Calculated properties

compound & space group & system & theory & Fe nearest-neighbour distance at the dislocation core (q = 0) [angstrom] & Löwdin charge on Fe at the dislocation core in charge state 0 [e] & Hirshfeld magnetic moment of Fe at the dislocation core in charge state 0 [Bohr magnetons] & distance of the lowest-energy site from the dislocation core centre, charge state 0 [angstrom] & ΔV/V (Voronoi) of its most favorable site in the clean core (q = 0) [%] \\
\hline
cubic silicon (Si) & Fd-3m, no. 227 & substitutional Fe on the Si site at a perfect screw dislocation, Burgers vector 1/2⟨110⟩, line along ⟨110⟩, core structure: glide set, reconstructed with a double period, one defect per 15.4 Å of line & r²SCAN & 2.35 & 0.66 & 2.28 & 2.7 & 4.8 \\